{"formula": "P6_3mc ZnO with a substitutional Mo_Zn concentration of 5.9×10²⁰ cm⁻³ (1.39% of Zn sites)", "case": "regular array of uncharged dopant atoms, r2SCAN-optimized cell of the undoped host, site point group 3m, spin-orbit effects omitted", "xc": "LAK on r2SCAN geometries", "remark": "not checked against measurements", "mean energy of the second-lowest minority-spin molybdenum d level in the conduction band above the valence band maximum [eV]": 3.92, "E_min − E_VBM of the second-lowest minority-spin Mo d level in the conduction band [eV]": 3.81, "upper edge of the second-lowest minority-spin Mo d level in the conduction band relative to the VBM [eV]": 4.13, "occupied fraction of the second-lowest minority-spin Mo d-like level in the CB [%]": 0.0, "fraction on Mo of the second-lowest minority-spin Mo d level in the conduction band [%]": 50}